- L10 AuNi, (110) surface, 8.3 Å thick film: GGA-PBE E_surf 1.30 J/m^2
- Si3C2Ge in C2, #5, (100) surface, 10.2 Å thick film: GGA-PBE E_surf 0.83 J/m^2
- α-MoSi2, (100) surface, 8.0 Å thick film: GGA-PBEsol E_surf 2.94 J/m^2
- rutile-type MnF2, (001) surface, 5.0 Å thick film: GGA-PBEsol (remark: not the ground state) E_surf 0.65 J/m^2
- WTaO4 in Cmmm, #65, (100) surface, 10.5 Å thick film: GGA-PBEsol E_surf 1.59 J/m^2
- hcp Tc in P63/mmc, (10-10) surface, 4.7 Å film: MACE-MPA-0 (machine-learned potential) E_surf 2.62 J/m^2
- ZrHfCN in R3m, #160, (11-20) surface, 6.5 Å thick film: SevenNet-l3i5 (machine-learned potential) E_surf 2.60 J/m^2
- B19 AuTi, (110) surface, 7.3 Å thick film: EAM (force field) E_surf 1.23 J/m^2
- Mg2CdZnO4 in R3m, (11-20) surface, 4.7 Å film: GGA-PBE E_surf 1.32 J/m^2
- rocksalt BaS in Fm-3m, #225, (110) surface, 20.2 Å thick film: MACE-MPA-0 (machine-learned potential) E_surf 0.65 J/m^2
- C40 TaSi2, (0001) surface, 4.4 Å thick film: GGA-PBEsol E_surf 2.42 J/m^2
- rhombohedral AlLaO3, (11-20) surface, 8.0 Å thick film: MACE-MPA-0 (machine-learned potential) E_surf 1.13 J/m^2